| Crystal | Space group | Case | Method | Remark | Result |
|---|---|---|---|---|---|
| triclinic C7H5Br2NO2 | P-1, No. 2 | - | vdW-DF3-opt1 | - | theoretical electronic band gap 2.64 eV |
| tetragonal CrAgLiO4 | I-4, No. 82 | - | HSE06 | - | theoretical lowest direct bandgap 2.919 eV |
| tetragonal Cu4Au4Ge | I4/mmm, No. 139 | - | PBEsol | - | incompressibility 153 GPa |
| cubic silver tetracyanoborate | P-43m, No. 215 | - | LDA | doubtful: it includes the strain energy of another functional's geometry | enthalpy of formation 0.36 eV atom⁻¹ |
| trigonal Zn2KCsSb2 | P-3m1, No. 164 | - | HSE06 | - | theoretical lowest direct bandgap 1.173 eV; reciprocal of the direction-averaged inverse hole effective mass 0.138 mₑ |
| V3NbRu2 | P4/mmm | - | r2SCAN | - | incompressibility 235 GPa |
| hexagonal AlNb2TiC2 | P63/mmc, No. 194 | - | PBEsol | - | enthalpy of formation -0.74 eV atom⁻¹ |
| AgSbSe | Pnma | +0.8% uniaxial strain along [001] | SG4 | - | mean atomic volume 28.4 A^3/atom |
| trigonal NbSi2O6 | P-31m, No. 162 | - | mBEEF | - | enthalpy of formation -2.75 eV atom⁻¹ |
| Li2CdSiTe4 | I-42m | -0.75% uniaxial strain along [001] | PBEsol | - | total energy per atom referenced to zero strain 0.110 meV/atom; uniaxial stress σ (positive in tension) -0.155 GPa |
| tetragonal Bi2Ca2KCs | P4mm, No. 99 | - | DD-RSH-CAM | - | strong-absorption edge at α = 10 × 10⁴ cm⁻¹ 2.469 eV; spectral reflectance at 589 nm 26.13 %; index of refraction at 589 nm 3.077; optical extinction coefficient at a wavelength of 589 nm 0.198; index of refraction at 193 nm 1.050; optical extinction coefficient at a wavelength of 193 nm 1.241 |
| orthorhombic Lu3CaSe4 | Cmmm, No. 65 | - | LDA+SOC | doubtful: it includes the strain energy of another functional's geometry | enthalpy of formation -1.77 eV atom⁻¹ |
| monoclinic Sn3TiTeS7 | Pm, No. 6 | - | HSE06+D3(BJ) | - | theoretical electronic band gap 0.00 eV |
| BaNiO3 | P63mc | - | PBEsol | - | electron effective mass 1.32 mₑ |
| orthorhombic IrSBr | Pmmn, No. 59 | - | HSE06+D3(BJ) | - | theoretical lowest direct bandgap 1.163 eV |
| Cr4RuIr4 | Imm2 | - | LDA | doubtful: it includes the strain energy of another functional's geometry | enthalpy of formation -0.04 eV atom⁻¹ |
| rhombohedral ZrTi5CrN7 | R3m, No. 160 | - | r2SCAN | - | mean density of states in a window of roughly ±0.4 eV centred on EF 0.363 states/eV per atom; spin polarization near the Fermi level -5.00 %; max. atomic spin moment ms 2.403 Bohr magnetons |
| Mn2Fe3Pt2Ni | Pmm2 | at 9 GPa | PBEsol | not the ground state; doubtful: it relaxed to a cell whose proportions differ from the given one's by over 8% | total magnetic moment per atom 0.82 μ_B/atom |
| tetragonal PuAsTe | P4/nmm, No. 129 | - | r2SCAN | - | mean atomic volume 25.7 A^3/atom |
| orthorhombic Sn5Ag3 | Pmmm, No. 47 | - | r²SCAN+SOC | - | mean atomic volume 23.3 A^3/atom |
| trigonal AlMoTiC | P-3m1, No. 164 | - | PET-OMat-S (machine-learned potential) | - | enthalpy of formation -0.49 eV atom⁻¹ |
| cubic SnTi3 | Pm-3m, No. 221 | biaxially strained by +0.8% in the (001) plane | LDA | - | average electron speed at the Fermi level 1.974 10⁵ m/s; total energy per atom referenced to zero strain 0.031 meV/atom; mean biaxial stress (tension positive) 0.078 GPa |
| Ni5CuSi4 | P4/mmm | - | N12 | - | enthalpy of formation -0.51 eV atom⁻¹ |
| Co4NiCu | P-6 | - | PET-OMat-S (machine-learned potential) | - | incompressibility 190 GPa |
| CsScHgF6 | P312 | - | SevenNet-0 (machine-learned potential) | - | incompressibility 22 GPa |
| rhombohedral Ti2Zr2C3N | R-3m, No. 166 | - | r2SCAN | - | mean density of states in a window of roughly ±0.2 eV centred on EF 0.224 states/eV per atom |
| hexagonal In3BN4 | P-6m2, No. 187 | - | PET-OMAD-S (machine-learned potential) | - | mean atomic volume 13.5 A^3/atom |
| tetragonal Mg4Rb2Cs2Sb3As | I4mm, No. 107 | lattice fixed to that of Cs2K2Mg4Sb3As | MVS | - | theoretical electronic band gap 1.88 eV |
| orthorhombic AgPt2PdO6 | Cmmm, No. 65 | biaxially strained by +1.6% in the (001) plane | PBEsol+DMFT | - | largest screened d-shell local moment in the paramagnetic phase 0.000 Bohr magnetons; largest instantaneous d-shell moment m_inst 0.844 Bohr magnetons; mass enhancement factor 1.000 |
| beta-WB | Cmcm | -1.6% uniaxial strain along [010] | r2SCAN | - | first-shell W bond distance (max.) 2.437 Å; average lateral strain 0.518 % |
| orthorhombic ZnPdRuCa2 | Imm2, No. 44 | - | r2SCAN | - | lattice parameter a 4.162 Å; unit-cell parameter b 8.773 Å; unit cell dimension c 5.668 Å; ρ 5.665 g/cm^3; mean distance to the closest neighbouring atom 2.713 Å |
| rhombohedral Pb3GeS3Se | R3m, No. 160 | - | PBEsol | - | enthalpy of formation -0.45 eV atom⁻¹ |